DFT results

[revPBE] wurtzite cadmium(II) selenide (No. 186): harmonic average of the effective mass of holes over crystal directions = 0.206 m_e; vs experimental value: hole mass 0.6 m_e (density-of-states)
[revPBE] MgCNi3 (Pm-3m): cell volume per atom = 11.4 Å3/atom
[PBEsol] Al2GaN3 (I4/mmm): K0 = 253 GPa
[r2SCAN+SOC] HfWMoC2 (R3m): D(E) averaged from about 0.2 eV below to about 0.2 eV above EF = 0.633 states/eV per atom